First-principles data

ordered Sc2S1.5Se1.5, Cd dopant on a Sc site (next to 4 S and 2 Se) in a sheet, sublattice concentration 1/8
functional: DFT (PBE)
remark: doubtful
M_tot per cell: 0.462 μ_B
maximum spin magnetic moment on a single atom: 0.049 μ_B